Calculated properties

Calculations on wurtzite GaN [P6_3mc, no. 186] with r²SCAN's bands fitted to HSE06's (with spin-orbit coupling) yield an E_CBM − E_VBM of the bands used (HSE06+SOC) of 3.19 eV. With r²SCAN's bands fitted to HSE06's (with spin-orbit coupling), we obtain for SnTe [Pnma, no. 62] (temperature: 300, bands: hse06, carriers: holes, doping: 19) an E_CBM − E_VBM of the bands used (HSE06+SOC) of 0.37 eV. With r²SCAN's bands fitted to HSE06's (with spin-orbit coupling), we obtain for LiInSb4 [F222] (temperature: 600, bands: hse06, carriers: electrons, doping: 19) an E_CBM − E_VBM of the bands used (HSE06+SOC) of 1.17 eV. With r²SCAN's bands fitted to HSE06's (with spin-orbit coupling), we obtain for AgScSe2 [Fd-3m, no. 227] (temperature: 300, bands: hse06, carriers: holes, doping: 19) an E_CBM − E_VBM of the bands used (HSE06+SOC) of 1.88 eV. With r²SCAN's bands fitted to HSE06's (with spin-orbit coupling), we obtain for Sr2BiI [R-3m, no. 166] (temperature: 900, bands: hse06, carriers: electrons, doping: 19) an E_CBM − E_VBM of the bands used (HSE06+SOC) of 1.03 eV. Calculations on BiSb3Te6 [R-3m, no. 166] (temperature: 600, bands: hse06, carriers: holes, doping: 19) with r²SCAN's bands fitted to HSE06's (with spin-orbit coupling) yield an E_CBM − E_VBM of the bands used (HSE06+SOC) of 0.14 eV. With r²SCAN's bands fitted to HSE06's (with spin-orbit coupling), we obtain for CdAs2 [P4_12_12, no. 92] (temperature: 300, bands: hse06, carriers: holes, doping: 19) an E_CBM − E_VBM of the bands used (HSE06+SOC) of 1.51 eV. Calculations on HgZn2S3 [Fdd2] with r²SCAN's bands fitted to HSE06's (with spin-orbit coupling) yield an E_CBM − E_VBM of the bands used (HSE06+SOC) of 2.09 eV. Calculations on NaCdSb [Pnma, no. 62] (temperature: 900, bands: hse06, carriers: holes, doping: 19) with r²SCAN's bands fitted to HSE06's (with spin-orbit coupling) yield an E_CBM − E_VBM of the bands used (HSE06+SOC) of 0.41 eV. Calculations on TlCuHfS3 [Cmcm, no. 63] (temperature: 900, bands: hse06, carriers: electrons, doping: 19) with r²SCAN's bands fitted to HSE06's (with spin-orbit coupling) yield an E_CBM − E_VBM of the bands used (HSE06+SOC) of 1.74 eV. With r²SCAN's bands fitted to HSE06's (with spin-orbit coupling), we obtain for half-Heusler LuPdSb [F-43m] (temperature: 300, bands: hse06, carriers: holes, doping: 19) an E_CBM − E_VBM of the bands used (HSE06+SOC) of 0.30 eV. With r²SCAN's bands fitted to HSE06's (with spin-orbit coupling), we obtain for Ag2HgSiTe4 [I-4, no. 82] (temperature: 600, bands: hse06, carriers: electrons, doping: 19) an E_CBM − E_VBM of the bands used (HSE06+SOC) of 0.88 eV. With r²SCAN's bands fitted to HSE06's (with spin-orbit coupling), we obtain for AgCu2Sc3Se6 [P31m, no. 157] (temperature: 900, bands: hse06, carriers: holes, doping: 19) an E_CBM − E_VBM of the bands used (HSE06+SOC) of 1.64 eV. Calculations on InGa12AlN14 [R3] with r²SCAN's bands fitted to HSE06's (with spin-orbit coupling) yield an E_CBM − E_VBM of the bands used (HSE06+SOC) of 2.88 eV. Calculations on BeH2 [P42/mnm] (temperature: 300, bands: hse06, carriers: electrons, doping: 19) with r²SCAN's bands fitted to HSE06's (with spin-orbit coupling) yield an E_CBM − E_VBM of the bands used (HSE06+SOC) of 4.42 eV. With r²SCAN's bands fitted to HSE06's (with spin-orbit coupling), we obtain for MgTe2 [Pnnm] (temperature: 900, bands: hse06, carriers: electrons, doping: 19) an E_CBM − E_VBM of the bands used (HSE06+SOC) of 1.43 eV. With r²SCAN's bands fitted to HSE06's (with spin-orbit coupling), we obtain for KCu2VTe4 [Ama2, no. 40] (temperature: 600, bands: hse06, carriers: holes, doping: 19) an E_CBM − E_VBM of the bands used (HSE06+SOC) of 1.02 eV. With r²SCAN's bands fitted to HSE06's (with spin-orbit coupling), we obtain for Au2InGaTe4 [I-4, no. 82] an E_CBM − E_VBM of the bands used (HSE06+SOC) of 1.47 eV. Calculations on Au2InAlTe4 [I222] (temperature: 600, bands: hse06, carriers: holes, doping: 19) with r²SCAN's bands fitted to HSE06's (with spin-orbit coupling) yield an E_CBM − E_VBM of the bands used (HSE06+SOC) of 1.56 eV. With r²SCAN's bands fitted to HSE06's (with spin-orbit coupling), we obtain for TaCoSi [F-43m, no. 216] (temperature: 600, bands: hse06, carriers: holes, doping: 19) an E_CBM − E_VBM of the bands used (HSE06+SOC) of 1.67 eV. With r²SCAN's bands fitted to HSE06's (with spin-orbit coupling), we obtain for rock-salt SrTe [Fm-3m, no. 225] an E_CBM − E_VBM of the bands used (HSE06+SOC) of 2.15 eV. With r²SCAN's bands fitted to HSE06's (with spin-orbit coupling), we obtain for NaBiSe2 [Fd-3m, no. 227] (temperature: 600, bands: hse06, carriers: electrons, doping: 19) an E_CBM − E_VBM of the bands used (HSE06+SOC) of 1.38 eV. With r²SCAN's bands fitted to HSE06's (with spin-orbit coupling), we obtain for Cu2SiO3 [Cmc2_1, no. 36] an E_CBM − E_VBM of the bands used (HSE06+SOC) of 2.91 eV. Calculations on Cu3Sn2Ge3P6 [I-43m, no. 217] (temperature: 600, bands: hse06, carriers: electrons, doping: 19) with r²SCAN's bands fitted to HSE06's (with spin-orbit coupling) yield an E_CBM − E_VBM of the bands used (HSE06+SOC) of 0.61 eV.